Simulation summary

Mo(NMe2)4 adsorbed on amorphous SiO2 with 2.1 OSiMe3 and 2.1 OH per nm², adsorbed as the whole molecule, 0.69 per square nanometre; r²SCAN+rVV10 (remark: not checked against measurements; one small patch, and a learned potential made the glass; the surface is metastable, as it has a lower form); adsorption energy (negative if bound) -0.73 eV